Simulation summary

When rhombohedral BiYRbH [R3m, no. 160] (on the lattice of RbInBiH) is calculated with r2SCAN, the calculated smallest direct gap is 1.728 eV.
When triclinic C6H4S4 [P-1, no. 2] (at 1 GPa) is calculated with MGGAC, the calculated smallest direct gap is 2.121 eV.
When orthorhombic PtPd2Y3Li3Si3 [Imm2, no. 44] is calculated with LDA, the calculated smallest direct gap is 0.798 eV.
When MgHgSn2As4 [I-4] is calculated with r2SCAN (remark: doubtful: the gap is so narrow that the bands may be crossed or inverted), the calculated smallest direct gap is 0.124 eV.
We ran DD-PBE0+SOC on tetragonal carbon ditelluride [P42/mnm, no. 136] and found that its calculated smallest direct gap is 2.101 eV.
We ran HSE06+D3 on monoclinic C2H6Mg [P21/c, no. 14] and found that its calculated smallest direct gap is 4.893 eV.
When C4H10N2O4 [P21/c] is calculated with HSE06+D3(BJ), the calculated smallest direct gap is 4.758 eV and the hole mass (harmonic mean over directions) is 2.920 m_e.
We ran HSE06 on bixbyite indium sesquioxide [Ia-3, no. 206] (+1.5% biaxial strain in the (111) plane, other dimensions held) and found that its calculated smallest direct gap is 2.380 eV. As measured, unstrained In2O3 (cubic bixbyite, Ia-3) has an optical gap of 3.75 eV.
We ran PBEsol+D3(BJ) on triclinic AlO2 [P-1, no. 2] and found that its calculated smallest direct gap is 2.469 eV.
When orthorhombic BiBa4I5 [Immm, no. 71] is calculated with r2SCAN (remark: doubtful: the differences between the cells may be largely numerical noise or rounding), the calculated smallest direct gap is 1.558 eV.
When monoclinic SnRhTe [P21/c, no. 14] (-1.5% biaxial strain in the (010) plane) is calculated with r2SCANh, the calculated smallest direct gap is 0.815 eV.
We ran r2SCAN+D3(BJ) on tetragonal CHN [I4mm, no. 107] (at 4 GPa) and found that its calculated smallest direct gap is 6.248 eV.
When orthorhombic AlInPAs [Pmm2, no. 25] (+3% uniaxial strain along [001]) is calculated with WC+SOC, the calculated smallest direct gap is 0.827 eV.
We ran LDA on monoclinic ordered GaTe0.25Se0.75 [Cm, no. 8] (+1.6% uniaxial strain along [010]) and found that its calculated smallest direct gap is 0.447 eV.
When tetragonal strontium aluminum tantalate [P4/mmm, no. 123] (started as P4/mmm (form 1)) is calculated with PBEsol, the calculated smallest direct gap is 2.965 eV.
We ran SCAN0 on trigonal GaHgCsF6 [P312, no. 149] and found that its calculated smallest direct gap is 6.234 eV.
We ran GLLB-SC on monoclinic Al8C2S7O [Cm, no. 8] (+0.75% biaxial strain in the (010) plane) and found that its calculated smallest direct gap is 3.990 eV.
When Ta2SnO6 [C2/c] (at 5 GPa) is calculated with RS-DDH, the calculated smallest direct gap is 3.297 eV.
When rhombohedral Ge6SnTe8 [R-3, no. 148] (+0.75% shear strain between [11-20] and [0001]) is calculated with HSE06, the calculated smallest direct gap is 0.500 eV.
When hexagonal MgCaGe [P-62m, no. 189] (+2.4% uniaxial strain along [0001]) is calculated with PBE0 (remark: doubtful: the run may have ended in a false, metastable or unconverged electronic or spin state), the calculated smallest direct gap is 0.513 eV.
When GeSc4Se7 [P-3m1] is calculated with HSE06, the calculated smallest direct gap is 1.957 eV.
We ran HSE12 on orthorhombic lanthanum vanadite [Imma, no. 74] (remark: doubtful) and found that its calculated smallest direct gap is 3.674 eV.
We ran DD-RSH-CAM on hexagonal CdCaPH [P63mc, no. 186] (-1% biaxial strain in the (0001) plane) and found that its calculated smallest direct gap is 2.579 eV.
We ran mBJ on trigonal ZnPb5Se5Te [P3, no. 143] and found that its calculated smallest direct gap is 1.546 eV.